Within r2SCAN, interstitial Rh in β-Si3N4 (P63/m) (net spin 1 μB at charge 0 and 0 μB at charge -1) (remark: the carrier changes its orbital on the way; such barriers missed their lab check, and real ones can be far lower) is found to have a classical barrier for electron capture at charge state 0 (configuration-coordinate diagram) of 0.26 eV, an activation barrier for capture of an electron at charge 0, Marcus model of 0.14 eV and a Marcus activation energy for hole capture by the defect in charge state -1 of 0.87 eV.

Within r2SCAN, C on the O site in monoclinic gallium(III) oxide (O site with 3 Ga ligands, mean bond length 1.87 Å, net spin moment 0 μB when the charge is +2 and 1 μB when it is +1, metastable geometry at charge +2) (remark: one charge is never the lowest (negative U); a lower electronic state was found; the host also self-traps holes; such barriers missed their lab check, and real ones can be far lower) is found to have a classical hole capture barrier at charge +1 from the configuration coordinate diagram of 0.11 eV and a Marcus activation energy for hole capture by the defect in charge state +1 of 0.12 eV.

Be on the Hf site in monoclinic hafnia (net magnetization 0 μB (q = 0), 1 μB (q = -1), metastable geometry for q = 0) was studied in r2SCAN (remark: it has rearranged away from the named sites; the same atoms are lower as another defect; one charge is never the lowest (negative U); one vibration describes it poorly; the host also self-traps holes; from an extrapolated curve; such barriers missed their lab check, and real ones can be far lower), where its classical hole capture barrier at charge -1 from the configuration coordinate diagram equals 0.52 eV.

Within HSE06, the Zn–O complex (Zn_Ga–O_P) in gallium(III) phosphide (spin magnetic moments of 1 and 0 μB in charge states -1 and -2, respectively) (remark: one charge is never the lowest (negative U); the pair isn't bound at some charges; one vibration describes it poorly; such barriers missed their lab check, and real ones can be far lower) is found to have a classical barrier for electron capture at charge state -1 (configuration-coordinate diagram) of 0.03 eV.

Within HSE06, F on C's site next to a vacancy of Si in 4H-SiC (P63mc) (on the hexagonal site of Si and the quasi-cubic site of C, net spin 1 μB at charge -2 and 0 μB at charge -3, in a metastable form at charge -3) (remark: the carrier changes its orbital on the way; such barriers missed their lab check, and real ones can be far lower) is found to have a classical barrier for electron capture at charge state -2 (configuration-coordinate diagram) of 0.01 eV and an activation barrier for capture of an electron at charge -2, Marcus model of 0.01 eV.

The vacancy–B complex (Vac_Ga–B_Ga) in gallium(III) nitride (spin magnetic moments of 2 and 1 μB in charge states -1 and -2, respectively) was studied in HISS (remark: from an extrapolated curve; such barriers missed their lab check, and real ones can be far lower), where its classical barrier for electron capture at charge state -1 (configuration-coordinate diagram) equals 0.37 eV and its classical hole capture barrier at charge -2 from the configuration coordinate diagram equals 1.03 eV.

Within HSE06, interstitial vanadium (V, which isn't a vacancy) in diamond cubic Si (Fd-3m) (net spin 3 μB at charge +2 and 4 μB at charge +1) (remark: this level is far from its measurements; such barriers missed their lab check, and real ones can be far lower) is found to have a classical hole capture barrier at charge +1 from the configuration coordinate diagram of 2.32 eV.

Within r2SCAN, an interstitial C atom in alpha-aluminum oxide (spin magnetic moments of 0 and 1 μB in charge states 0 and -1, respectively) (remark: a lower electronic state was found; such barriers missed their lab check, and real ones can be far lower) is found to have a classical barrier for electron capture at charge state 0 (configuration-coordinate diagram) of 0.40 eV, an activation barrier for capture of an electron at charge 0, Marcus model of 0.30 eV and a Marcus activation energy for hole capture by the defect in charge state -1 of 0.81 eV.